Computed values

compound, symmetry, system, theory, remark, result, observed
TaNb3CP3, R3m, -, GGA-PBEsol, -, DOS near EF (about ±0.2 eV) 0.543 states/eV per atom, -
tetragonal MoO2, -, -, GGA-PBEsol, -, DOS near EF (about ±0.2 eV) 0.533 states/eV per atom; spin polarization near EF 31.52 %, -
CuS2, Cmcm, at 20 GPa, r2SCAN+rVV10, -, DOS near EF (about ±0.2 eV) 0.385 states/eV per atom, -
Mo3Ru6Co, P3m1, -, GGA-PBEsol, -, DOS near EF (about ±0.2 eV) 0.976 states/eV per atom; spin polarization near EF -0.28 %; largest local spin magnetic moment μ_spin 1.311 μB, -
NiInSn2, P-6m2, on the lattice of AuInSn2, GGA-PBEsol, doubtful, DOS near EF (about ±0.2 eV) 0.702 states/eV per atom, -
PbCdTe2, R-3m, +0.75% biaxial strain in the (0001) plane, GGA-PBEsol, doubtful, DOS near EF (about ±0.2 eV) 0.121 states/eV per atom, -
MoRu9, P-6m2, -1.5% biaxial strain in the (0001) plane, GGA-PBEsol, -, DOS near EF (about ±0.2 eV) 0.830 states/eV per atom; mean biaxial stress (tension positive) -11.38 GPa, -
hcp Rh, P63/mmc, at 4.5 GPa, rSCAN, -, DOS near EF (about ±0.2 eV) 1.622 states/eV per atom; ⟨vF⟩ 3.931 10⁵ m/s, -
Hf2NbTi2C5, Imm2, -1% biaxial strain in the (001) plane, r²SCAN, -, DOS near EF (about ±0.2 eV) 0.191 states/eV per atom; E(ε) − E(0) 4.433 meV/atom; mean biaxial stress (tension positive) -6.316 GPa, -
Mn, I4/mmm, at 6 GPa, LDA, -, DOS near EF (about ±0.2 eV) 1.363 states/eV per atom; ⟨vF⟩ 4.389 10⁵ m/s, -
CoAg, P-6m2, -3.6% uniaxial strain along [11-20], GGA-PBEsol, -, DOS near EF (about ±0.2 eV) 1.138 states/eV per atom; ⟨vF⟩ 2.943 10⁵ m/s; spin polarization near EF -73.79 %; largest local spin magnetic moment μ_spin 1.750 μB, -
Ta2VMn, P2/m, +2% biaxial strain in the (001) plane, vdW-DF-cx, -, DOS near EF (about ±0.2 eV) 0.953 states/eV per atom; ⟨vF⟩ 3.821 10⁵ m/s; E(ε) − E(0) 11.07 meV/atom; mean biaxial stress (tension positive) 5.911 GPa, -
Nb2W3, Fmmm, -, r²SCAN, -, DOS near EF (about ±0.2 eV) 0.503 states/eV per atom, -
RuRhNi, I4mm, -, LAK, -, DOS near EF (about ±0.2 eV) 1.176 states/eV per atom; ⟨vF⟩ 3.894 10⁵ m/s, -
MoTe2, -, "nanosheet, +2% uniaxial strain in its plane, at right angles to a shortest lattice vector, other dimensions held", GGA-PBE, doubtful, DOS near EF (about ±0.2 eV) 0.227 states/eV per atom, -
ReCl6, R-3, -, WC, -, DOS near EF (about ±0.2 eV) 0.622 states/eV per atom; spin polarization near EF 70.02 %; largest local spin magnetic moment μ_spin 0.707 μB, -
MoReS2Se2, P-6m2, -, LDA, -, DOS near EF (about ±0.2 eV) 0.538 states/eV per atom; largest local spin magnetic moment μ_spin 0.000 μB, -
NbWS4, P-6m2, +1.5% biaxial strain in the (0001) plane, GFN1-xTB (tight binding), -, DOS near EF (about ±0.2 eV) 0.772 states/eV per atom; E(ε) − E(0) 4.635 meV/atom; mean biaxial stress (tension positive) 2.693 GPa, -
ordered Ta0.5Nb0.5NiAl2, Cm, at 5 GPa, WC, -, DOS near EF (about ±0.2 eV) 0.749 states/eV per atom, -
Ag2MnSn, Fm-3m, -, TPSS, -, DOS near EF (about ±0.2 eV) 0.316 states/eV per atom; ⟨vF⟩ 7.352 10⁵ m/s; spin polarization near EF -34.14 %; largest local spin magnetic moment μ_spin 3.975 μB, -
ordered PdNiSi0.5Ge1.5, Pm, "+3% biaxial strain in the (001) plane, other dimensions held", LDA, -, DOS near EF (about ±0.2 eV) 0.316 states/eV per atom, -
Sc4Te2Se, R-3m, -3% biaxial strain in the (0001) plane, GGA-PBE, -, DOS near EF (about ±0.2 eV) 0.916 states/eV per atom, -
fcc Ni, -, -, GGA-PBEsol, -, DOS near EF (about ±0.2 eV) 1.630 states/eV per atom; ⟨vF⟩ 2.920 10⁵ m/s; spin polarization near EF -79.28 %; Hill shear modulus 111.0 GPa; Young's modulus (Voigt–Reuss–Hill average) 286.4 GPa; second-order elastic constant C11 318.5 GPa, "shear modulus 77 GPa (annealed), Young's modulus 199.5 GPa (soft), C11 261 GPa"
CoPtNi, Imm2, +1.5% uniaxial strain along [100], r²SCAN, -, DOS near EF (about ±0.2 eV) 0.775 states/eV per atom; ⟨vF⟩ 3.697 10⁵ m/s; spin polarization near EF -62.52 %; largest local spin magnetic moment μ_spin 2.048 μB, -